Computed values

- Cr7MnW4Ge2Si2 [Fmm2]: r2SCAN average distance d_avg from Cr to the 14 nearest atoms 2.752 angstrom
- Cr3Mn5W4Ge2Si2 [Fmm2]: r2SCAN average distance d_avg from Cr to the 14 nearest atoms 2.704 angstrom